SnS on MoS2; r2SCAN+rVV10; binding energy Eb 19.63 meV/Å^2; separation between the two sheets 3.313 Å; interface dipole -0.174 eV
ScSi/Si(110) Schottky junction, with Se segregated at the interface; r2SCAN with HSE06 band edges (remark: this method failed its lab check); φBn 0.35 eV; φBp 0.77 eV
La2Si2O7(011) [P21/c]/NiSi2(110) [Fm-3m] junction; r2SCAN+rVV10 (remark: this method missed its lab check); electronic contribution to the film's out-of-plane dielectric constant 3.26
Mg2Ge(110) [Fm-3m]/ZnSnO3(11-20) [R3c] junction; r2SCAN+rVV10; work of separation per unit area 2.50 J/m^2; shortest nearest-neighbor distance across the interface 1.92 Å; interface dipole -1.19 eV
Pm-3m TaIr3(111) on P63/mmc Cr2AlC(0001); r2SCAN+rVV10; work of separation per unit area 6.39 J/m^2; shortest nearest-neighbor distance across the interface 2.61 Å; contact potential difference (CPD) 0.61 eV
Pd3B/AlGaAs2(001) Schottky junction; r2SCAN meta-GGA; specific interface energy γi 0.45 J/m^2
NbPd3/β-Ga2O3(100) Schottky junction; r2SCAN meta-GGA; specific interface energy γi 0.42 J/m^2
MgO(100) [Fm-3m]/FeCo(110) [Pm-3m] junction; r2SCAN+rVV10 (remark: this method missed its lab check); out-of-plane static dielectric constant of the film 9.81
BAs(110) [F-43m]/Pb2O3(10-1) [P21/c] heterointerface; r2SCAN+rVV10 with HSE06 band edges; ΔEv (BAs relative to Pb2O3) 1.13 eV; ΔEc (BAs relative to Pb2O3) 0.90 eV
Os/In2AsP(001) Schottky junction; r2SCAN meta-GGA; specific interface energy γi 1.51 J/m^2
Im-3m Cs(110) on Cmcm CaTi2O4(001); r2SCAN+rVV10; work of separation per unit area 0.58 J/m^2; shortest nearest-neighbor distance across the interface 2.77 Å; contact potential difference (CPD) -0.72 eV
TiW(110) [Fd-3m] [bcc (110)]/CdTe(110) [F-43m]; r2SCAN+rVV10 with HSE06 band edges (remark: this method failed a lab check: a barrier's change between two metals on one substrate); φBn -0.26 eV; φBp 1.55 eV
PdCoO2(0001) [R-3m]/Zr(0001) [P63/mmc] junction; r2SCAN+rVV10; work of separation per unit area 6.00 J/m^2; shortest nearest-neighbor distance across the interface 2.47 Å; contact potential difference (CPD) 0.18 eV
La2SiO5(−101)/TiAl(101) interface; r2SCAN+rVV10 with HSE06 band edges; φBn 1.90 eV
K(110) on TeO2(100) (paratellurite structure); r2SCAN+rVV10 with HSE06 band edges (remark: the interface didn't stay intact); φBn 1.15 eV
MgxZn1−xO (x = 0.375)/ZnO heterojunction, strained to ZnO (0001); HSE06 + SOC (remark: this method failed a lab check: barrier for holes); ΔEv (Mg0.375Zn0.625O relative to ZnO) -0.334 eV